DFT results

(V_O + 2H) defect near the interface of Si4O5N2 with the Si(001) substrate, 0.6 Å into the Si from interface 2 / HISS (remark: one site in one model; a metastable level in HSE06; the same calculation in HSE06 missed its lab check) / +2/+1 trap level above the silicon valence band edge 0.82 eV
O vacancy near the interface in HfO2/SiO2/Si(110), 0.1 Å into the amorphous HfO2 from interface 2, the first interface of SiO2 with HfO2, at a site bonded to 2 Hf + 1 Si / r2SCAN (remark: one site in one model; a nearby site is lower; a lower state of another sort isn't counted; a lower structure may be missing; the same calculation in HSE06 missed its lab check) / +2/+1 trap level above the silicon valence band edge 0.02 eV
silicon vacancy (V_Si) in the vicinity of the Si(111)-SiO2 interface, 1.5 Å into the Si from interface 2, at a site bonded to 4 Si / TASK (remark: one site in one model; includes a wider rearrangement of the stack; the carrier is trapped on other atoms nearby; the same calculation in HSE06 missed its lab check) / 0/-1 trap level above the silicon valence band edge 0.90 eV
interstitial H near the interface of HfO2 on Si(001), 0.1 Å into the amorphous HfO2 from interface 2, the lower (001) face of Si against HfO2, bonded to 1 O at charge +1, bonded to 1 H at charge -1 / HISS (remark: one site in one model; a metastable level in HSE06; its rebonding leaves an atom further out short of a bond; the defect moves or rebonds away from this site; its depth differs with its charge; the same calculation in HSE06 missed its lab check) / 0/-1 trap level above the silicon valence band edge 0.81 eV